Calculated properties

Crystal & Space group & Functional & Result \\
\hline
AcGeF7 & P2_1/m & r2SCAN meta-GGA & electrons per atom (filled shells, Ac 6d) 0.8; band centre from the valence band top (filled shells, Ac 6d) -2.05 eV; electrons per atom (filled shells, Ac 5f) 0.3; band centre from the valence band top (filled shells, Ac 5f) -1.45 eV; electrons per atom (filled shells, Ge 4s) 0.5; band centre from the valence band top (filled shells, Ge 4s) -6.43 eV \\
SrPd6Ag6 & Immm & r2SCAN meta-GGA & electrons per atom (filled shells, Pd 4d) 9.5; band centre from the Fermi level (filled shells, Pd 4d) -2.34 eV; electrons per atom (filled shells, Ag 4d) 9.9; band centre from the Fermi level (filled shells, Ag 4d) -4.45 eV \\
Pd2PtGe & Fmmm & r2SCAN meta-GGA & electrons per atom (filled shells, Ge 4p) 2.5; band centre from the Fermi level (filled shells, Ge 4p) -4.89 eV \\
LaCu4P2 & R-3m & r2SCAN meta-GGA & electrons per atom (filled shells, P 3p) 4.0; band centre from the Fermi level (filled shells, P 3p) -4.29 eV \\